Computed values

When Ba2Rh in P-3m1, #164 is calculated with DFT (PBE), the crystallographic density Dx is 4.77 g/cm3, the energy relative to competing phases is -64 meV/atom, the cohesive energy is 3.33 eV per atom and the density of states at the Fermi energy is 0.73 per eV per atom. We ran DFT (r2SCAN) on KRaBaPt in P3m1, #156 and found that its crystallographic density Dx is 4.55 g/cm3, its energy relative to competing phases is 2 meV/atom, its cohesive energy is 3.02 eV per atom and its density of states at the Fermi energy is 0.55 per eV per atom.